1. TiTa5 in P21/m, Hf substituting for Ti, 1 in 4: PET-OMat-S (machine-learned potential) substitution energy 0.22 eV
2. Ge2ZnO2BrCl in P-1, no. 2: rev-vdW-DF2 (remark: doubtful: two programs disagree under rev-vdW-DF2) hole mass (harmonic mean over directions) 1.411 m_e
3. Pt7PdGe2Si6 in Pm, no. 6, V_{Pt}⁰ center (site 4 of 7), 32-atom cell: r²SCAN mean outward shift of the defect site's first shell of neighbours -0.117 Å, largest shift of a host atom 0.397 Å
4. Ag3Cu in P63/mmc, (0001) surface, 9.1 Å film: PET-OMAD-S (machine-learned potential) surface energy 1.07 J/m2
5. ZrGeSiN4 in I2_12_12_1, no. 24, Li_{i}⁰ center, 28-atom cell, from the pure elements: PET-OMat-S (machine-learned potential) defect formation energy 0.84 eV
6. Ba2Au3SnSb4 in C222, no. 21: r²SCAN density of states within about 0.4 eV of the Fermi level 0.316 states/eV per atom
7. Sc5As4S in I4/m, no. 87, (110)-oriented surface, 12.0 Å film: PBEsol surface energy 1.24 J/m2
8. Pt6Cu5As in Immm, no. 71, (001)-oriented surface, 11.8 Å film: r²SCAN mean distance to the nearest neighbour 2.569 Å, distance between the film's outermost nuclei 10.36 Å, shortest distance between two atoms 2.503 Å
9. Si2Te2I in P-1, no. 2, 2D form, 4 layers: r²SCAN+D3(BJ) electron affinity 3.44 eV
10. GdAl, (110)-oriented slab, about 8 Å thick, with In for the outermost Al: r²SCAN density of states within about 0.2 eV of the Fermi level 0.542 states/eV per atom, spin polarisation near the Fermi level 37.42 %, largest spin moment on one atom 7.063 μB
11. RhAu2Zn3 in P4/mmm, no. 123: r²SCAN density of states within about 0.4 eV of the Fermi level 0.258 states/eV per atom
12. TaPd2 in I4/mmm, no. 139, (001)-oriented surface, 8.4 Å film: optPBE-vdW density of states within about 0.2 eV of the Fermi level 0.998 states/eV per atom